V_O–N complex near the a-Al$_{2}$O$_{3}$/a-InGaZn$_{4}$O$_{7}$ interface (0.2 Å into the a-InGaZn$_{4}$O$_{7}$ from interface 2) was studied in TASK (remark: one site in one model; the glass itself may hold the carrier; the same calculation in HSE06 missed its lab check), where its thermodynamic charge-state transition energy (+2/0) measured from the valence band top of amorphous InGaZn$_{4}$O$_{7}$ equals 0.79 eV.